dimerized Si(100) slab (2×1 reconstruction, one terminal H per dimer atom), band of the symmetric Si-Cl stretch of Cl bonded to Si (mixed with the motion of the slab's own bonds; Si-Si stretch of Si bonded to three Cl and Si; one mode per cell) at the reacting site after the step Si-H* + SiCl4 → Si-SiCl3* + HCl, cell area 1.2 nm²
functional: rev-vdW-DF2
remark: not checked against measurements; the product may have lower forms; less sure, as it couples to atoms that were held
per-cell infrared absorption intensity for light polarized normal to the surface: 8.8 km/mol

hydroxylated (101) face of α-cristobalite SiO₂ with 4.9 OH nm⁻² present as single silanols, band of the Hf-O stretch of OH bonded to Hf (one mode per cell) at the reacting site after the step Hf-O-H* + SiH3(NiPr2) → Hf-O-SiH3* + HNiPr2 (earlier: HfCl4 binds at O-H and loses Cl as HCl, then H2O replaces the grafted group's Cl with OH, releasing HCl (three times)), cell area 1.6 nm²
functional: r²SCAN+rVV10
remark: not checked against measurements; the product may have lower forms; less sure, as it couples to atoms that were held
per-cell infrared absorption intensity for light polarized normal to the surface: 1.3 km/mol